Calculated properties

Q: What does r2SCAN+D4 with independent particles and HSE06's gap give for POBr9 [P-1, no. 2]?
A: The spread of the absorption onset energy E_onset between polarisations is 0.03 eV.

Task: estimate the linear response in PBEsol result for L21 Au2ZrIn.
Answer: electron-phonon coupling parameter λel-ph 0.50

Q: What does r2SCAN give for LiIrO3 [R3c, no. 161]?
A: The ρ is 8.55 g cm⁻³, the E_compound − E_competing phases is 23 meV atom⁻¹, the cohesion energy is 4.70 eV per atom and the density of states at the Fermi level is 0.57 per eV per atom.

Task: estimate the PBEsol result for YTe2 [P4/nmm, no. 129].
Answer: average volume per atom 28.0 Å³ per atom

Task: estimate the r2SCAN result for Rh2Ag5AlSi2 [P4/mmm, no. 123].
Answer: ΔEf -0.24 eV per atom

Task: estimate the r2SCAN result for TlAs [Cmcm, no. 63].
Answer: net magnetization 0.00 μB/atom

Q: What does the Bethe-Salpeter equation (on r2SCAN's bands, from G0W0's gap) give for cubic perovskite barium titanate (gap: G0W0)?
A: The theoretical optical gap (first bright exciton, based on the G₀W₀ band gap) is 3.30 eV.

Q: What does HSE06 give for SrYO2I [Cmcm, no. 63]?
A: The theoretical energy band gap is 4.35 eV.